First-principles data

Calculations on the (100) surface plane of SrGaAlS$_4$ in #125 (11.0 Å thick layer) with TM yield an ionization potential of 6.45 eV. Calculations on the (001) surface plane of BaSnS$_3$ in #62 (7.3 Å thick layer) with HSE06 yield an ionization potential of 5.23 eV. Calculations on the (10-10) surface of PbCdSe2 in P63mc (7.3 Å film) with rSCAN yield an ionization potential of 5.57 eV. With r2SCAN+D4, we obtain for the (100) surface plane of SrCuSF in #129 (9.7 Å thick layer) an ionization potential of 3.73 eV.